Simulation summary

Calculations on a Zn atom (neighbours O at 1.94 and 2.02 Å; H at 1.58 Å; nearest metal Ga at 2.72 Å; 1.58 Å from the defect) at an O vacancy with one H 2.3 Å away (charge 0; as H on metal; the missing O was bonded to 1 Ga and 2 Zn; the metals nearest to the vacant site are Ga at 1.6 Å, Zn at 2.0 Å, Zn at 2.7 Å, Ga at 3.0 Å and Ga at 3.7 Å) in low-density non-crystalline InGaZnO4 (mass density 5.53 g/cm³) with LAK on r2SCAN geometries (remark: a learned potential made the glass; the structure isn't a minimum in HSE06; it may ionize in a larger cell; this form is never the stable one in HSE06) yield a net s spin on the atom (in its PAW sphere) of -0.006 electrons, a net p spin on the atom (in its PAW sphere) of 0.039 electrons and a net d spin on the atom (in its PAW sphere) of 0.026 electrons.